With rev-vdW-DF2, we obtain for WCl6 adsorbed on bare Cu(111) (coverage 1.14 per nm², intact) (remark: the same calculation in r2SCAN+rVV10 missed its lab check) an adsorption energy (negative if bound) of -1.79 eV.
With HSE06 on r2SCAN geometries, we obtain for a Ga atom (bonded to 4 O; 2.57 Å from the defect) at interstitial H (charge -1; as H on metal; nearest metals Ga at 1.7 Å, Ga at 1.8 Å, Ga at 2.6 Å, Ga at 3.2 Å and Ga at 3.4 Å) in glassy Ga2O3 (remark: such values missed their lab check; a learned potential made the glass; usually not the lowest form at this charge) a ⁷¹Ga C_Q of -17.0 MHz.
With PBEsol, we obtain for the band of the skeletal bend at CH bonded to two C (mixed with the skeletal bend at C bonded to two C and N; the 2nd highest in wavenumber of 3 such; 2 modes per cell) at the reacting site after the step OH* + aniline → NHPh* + H2O on hydroxylated m-HfO2(-111) with 2.3 terminal and 2.3 bridging OH groups per nm² (in-plane cell area of 1.3 nm²) (remark: not checked against measurements; the product may have lower forms) an absolute IR intensity A per cell (E-field perpendicular to the surface) of 0.9 km/mol.
Calculations on an O atom (bonded to H and C, and to Ru of the surface) of intact adsorbed EtOH on bare Ru(0001) surface (θ = 0.99 nm⁻²) with RPBE ΔSCF on r2SCAN+rVV10 geometries (remark: not checked against measurements) yield a core-level O 1s binding-energy shift (relative to O bonded to H and C in gaseous EtOH, after adding the adsorbate-free surface's work function) of -1.02 eV.
With HSE06, we obtain for interstitial H in amorphous In-Zn oxide (In:Zn = 2:1) (168-atom sample no. 5, Fermi level at the conduction band minimum, against ½H2) (remark: a learned potential made the glass; the activation energy is too high, to judge by measurements) a formation plus migration energy for long-range diffusion, from the lowest-energy site, charge state +1 of -0.18 eV.
With r2SCAN, we obtain for an O vacancy holding one H in amorphous InGaZnO4 of low density (5.53 g/cm³) (charge 0, with H bonded to Ga at 1.66 Å, Zn at 1.83 Å, and 2.65 Å from the nearest O) (remark: a learned potential made the glass) a Bader charge of H of -0.47 e.
With HSE06-D3(BJ)//r2SCAN+rVV10, we obtain for the etch step (*NH)2(*O)SiF + HF(g) + H2O(g) → (*NH)(*O)SiF2 + *NH2 + H2O(g) (HF breaking the Si-N back bond, with H2O as the proton's relay) on NH2/OH/NH-terminated a-Si2N2O (1.7, 3.4 and 3.4 groups/nm², respectively) (Si site with initial bond lengths Si–F 1.59 Å, Si–O 1.64 Å, Si–N 1.69 and 1.71 Å, 1.71 Å bond cleaved, 1.18 nm² cell) (remark: r2SCAN+rVV10 missed its lab check on barriers; its edge-sharing tetrahedra may be unusually reactive; one patch of a glass that a learned potential made; one site of one small amorphous model; the surface is metastable, as it has a lower form) an activation energy E_a with respect to the adsorbed reactant state of 0.93 eV, an E(TS) − E(separated reactants) of -0.22 eV and an E(TS) − E(adsorbed products) of 1.48 eV.
With PBEsol, we obtain for titanium (space group P6_3/mmc, no. 194) (under [0001] uniaxial tensile stress) (remark: in r2SCAN the structure is unstable, or nearly so, even before it's strained; sensitive to the electronic smearing) a true tensile stress at 13.8% strain of 13.4 GPa, a true tensile stress at 15% strain of 13.6 GPa, a true tensile stress at 17.5% strain of 14.6 GPa, a true tensile stress at 20% strain of 15.9 GPa, a true tensile stress at 22.5% strain of 17.6 GPa and a true tensile stress at 25% strain of 19.3 GPa.
Calculations on the reaction [C2H3O2]* + Ru(dmpd)2 → dmpd* + [C2H3O2]Ru(dmpd) (Ru(dmpd)2 = bis(2,4-dimethylpentadienyl)ruthenium) at a full inhibitor layer of acetic acid (bound by AcOH + OH* → C2H3O2* + H2O; 3.4 per nm²), less one molecule per cell, on amorphous SiO2 with 4.1 OH/nm² (1.45 nm² supercell, gas pressure 10 Pa) with transition-state theory on HSE06-D3(BJ)//r2SCAN+rVV10 (remark: not checked against measurements; a higher saddle may lie on the way; a lower path may exist; from a constrained structure, not a true saddle; one patch of a glass that a learned potential made; the slab has a lower form; with estimated vibrations) yield a lg(k/s⁻¹) for the reaction starting from the adsorbed state, 250 °C of -28.2.
With transition-state theory on optB88-vdW//r2SCAN+rVV10, we obtain for H2 adsorbed on amorphous Si3N4 surface with 4.3 NH2 and 4.3 NH groups per nm² after MoOF4 reacts with N-H* to form N-MoOF3* and release HF (1.16 nm² supercell, gas pressure 10 Pa) (remark: not checked against measurements; one patch of a glass that a learned potential made; the slab has a lower form) a log10(equilibrium coverage) of the molecularly adsorbed species at 250 °C, as a fraction of sites and with reactions neglected of -7.6.
With PBEsol, we obtain for diffusion of the Al vacancy along the coincidence interface of RuAl(110) with Ti(0001) (matched at 10:18 surface cells, rotated by 5.3°, Ti strained by -2.2% and -4.2%) (remark: the same calculation in r2SCAN missed its lab check; an idealized interface; metastable, as the host can rebuild around the defect; not relaxed in its magnetic state) a ΔE_seg (reference: same defect in bulk RuAl, negative = segregation favored) of -0.85 eV.
Calculations on the acid dissociation [ZrCl(OH)3(H2O)2] ⇌ [ZrCl(OH)4(H2O)]⁻ + H⁺ in water with LC-ωPBE-D3(BJ)/SMD//B3LYP-D4 with no outer waters and a literature proton hydration energy (remark: the same calculation in ωB97M-V/SMD missed its lab check; the method's mean absolute error on like measurements is 4.1 log units) yield an acidity constant pK_a at 25 °C of 9.1.